First-principles data

PtAgNaH₄ (I-4m2, no. 119) by DFT (PBEsol) (remark: doubtful: the cell and its end members may not have kept one structure) → E_mix (ref. Na₂PtH₄ and Ag₂PtH₄, both I4/mmm) 17.97 meV per atom